{"compound": "hexagonal TaNbN2", "space_group": "P-6m2", "system": "(11-20) slab, slab thickness = 4.4 Å", "method": "LDA", "work function Φ [eV]": 3.85}
{"compound": "tetragonal Nb2Mo3", "space_group": "I4/mmm", "system": "(110) slab, slab thickness = 9.0 Å", "method": "rev-vdW-DF2", "remark": "doubtful: it includes the strain energy of another functional's geometry", "surface energy [J m-2]": 2.87}
{"compound": "tetragonal NbRu2Al", "space_group": "P4/mmm", "system": "(110) slab, slab thickness = 8.7 Å", "method": "PBEsol", "DOS within ~0.2 eV of E_F [states/eV per atom]": 0.521}
{"compound": "monoclinic Mg2SnSiN4", "space_group": "Pc", "method": "PBE", "CBM effective mass [m0]": 0.26}
{"compound": "orthorhombic CaI2", "space_group": "Pnnm", "system": "(001) slab, slab thickness = 6.8 Å", "method": "LDA", "computed band gap [eV]": 3.17, "expt.": "bulk CaI2 (P-3m1): band gap 6.0 eV"}
{"compound": "tetragonal Al5P4As", "space_group": "I-4", "system": "neutral point defect Al_{As}, supercell of 40 atoms", "method": "PBEsol", "net magnetic moment of the simulation cell (spin only) [μB]": 1.999, "highest spin moment of any atom [μB]": 0.163}
{"compound": "Li4AlTaO6", "space_group": "Amm2", "system": "(010) surface, 10.3 Å film", "method": "HSE06@PBE", "ionization potential [eV]": 6.39}
{"compound": "MnP-type PtGe", "space_group": "Pnma", "system": "(010) surface, 7.4 Å film", "method": "revPBE", "DOS within ~0.2 eV of E_F [states/eV per atom]": 0.424}
{"compound": "cubic Ag", "space_group": "Fm-3m", "method": "r2SCAN", "average band velocity magnitude at E_F [10⁵ m/s]": 14.52}
{"compound": "cubic CoTi", "space_group": "Pm-3m", "method": "PBE", "remark": "doubtful: the run may have ended in a false, metastable or unconverged electronic or spin state", "DOS within ~0.2 eV of E_F [states/eV per atom]": 1.399, "average band velocity magnitude at E_F [10⁵ m/s]": 3.093, "highest spin moment of any atom [μB]": 0.000}
{"compound": "CuAu-ordered InGaSb2", "space_group": "P-4m2", "system": "point defect Cd_{In}, Cd doping level: 12.5%", "method": "PBE", "a-axis lattice constant [Å]": 4.517, "c-axis lattice parameter [Å]": 6.492, "average distance from the impurity site to the 4 nearest atoms [Å]": 2.816, "relative variation of the volume per atom [%]": -0.328}
{"compound": "monoclinic Ti2SiGe", "space_group": "C2/m", "system": "(100) slab, slab thickness = 8.7 Å", "method": "PBEsol", "DOS within ~0.2 eV of E_F [states/eV per atom]": 0.739}
{"compound": "orthorhombic Sr2PdO3", "space_group": "Immm", "system": "(010) slab, slab thickness = 6.0 Å", "method": "HSE06", "computed band gap [eV]": 0.45}
{"compound": "hexagonal Li2AuP", "space_group": "P6_3/mmc", "system": "(0001) slab, slab thickness = 7.8 Å", "method": "PBEsol", "remark": "doubtful: it includes the strain energy of another functional's geometry", "surface energy [J m-2]": 0.45}
{"compound": "WTeO6", "space_group": "R-3", "system": "(10-10) surface, 7.3 Å film", "method": "r2SCAN", "ionization potential [eV]": 8.21}
{"compound": "3C-SiC", "space_group": "F-43m", "system": "(110) slab, slab thickness 20.1 Å, H-passivated", "method": "PBEsol", "computed min. direct gap [eV]": 1.487, "expt.": "bulk SiC (3C, F-43m): smallest direct gap 6.0 eV (298 K)"}